Calculated properties

1. SrCoGa (space group C2/m): DFT-r2SCAN shortest Co–Ga bond length 2.37 Å, closest Co–Co contact distance 2.39 Å, shortest Sr–Co bond length 2.94 Å
2. K2UBr4F2 (space group C2/m): r²SCAN+U shortest U–F bond length 2.08 Å, shortest U–Br bond length 2.85 Å, shortest K–F bond length 2.91 Å